At the DFT-r2SCAN level, an O atom (bonded to 2 Ga and 1 Zn; 2.50 Å from the defect) at interstitial H (charge -1; as a hydroxyl; nearest metals Zn at 2.5 Å, In at 2.8 Å, Ga at 2.9 Å, In at 2.9 Å and Ga at 3.5 Å) in amorphous InGaZnO4 of low density (4.75 g/cm³) (remark: not checked against measurements; a learned potential made the glass; it may ionize in a larger cell; metals trap two of the electrons, and in HSE06 such forms are almost never as stable as charge +1; includes a lasting rearrangement of the glass; without the cell's charged background, about 0.2 eV higher per unit of positive charge; with the core hole its sign may differ) shows an initial-state O 1s binding energy relative to the average for oxygen in the defect-free film of -0.08 eV and an initial-state contribution to the O 1s binding energy shift, referenced to the same atom with no defect present of 0.31 eV.